At the PBEsol level, wurtzite AlN with Ca on 16.7% of the cation sites and Zr on 16.7% of the cation sites ((0001) film at +2% biaxial strain, one quasi-random Al32Ca8Zr8N48 cell) (remark: the same calculation in r2SCAN+rVV10 missed its lab check) shows an electromechanical coupling kt² of 21.6 %.